When interstitial-type O defect near the boundary of non-crystalline HfO₂ on non-crystalline In₂O₃ (1.0 Å into the amorphous In2O3 from interface 1, bonded to 1 Hf + 2 In at charge +2, bonded to 2 Hf + 2 In at charge -2) is calculated with HSE06 hybrid DFT (remark: one site in one model; a metastable level; the glass itself may hold the carrier; the defect moves or rebonds away from this site; not converged with the cell's size; its depth differs with its charge; this method missed its lab check; includes rebonding), the vertical trap level ET − EV(a-In₂O₃) for charge -1 → -2 is 2.79 eV, the Franck-Condon shift in the final state of the -1 → -2 charge transition is 1.53 eV, the vertical trap level ET − EV(a-In₂O₃) for charge -2 → -1 is 0.09 eV, the Franck-Condon shift in the final state of the -2 → -1 charge transition is 1.17 eV and the mass-weighted atomic displacement on charge capture or emission, ΔQ (-1/-2) is 8.8 amu^½ Å.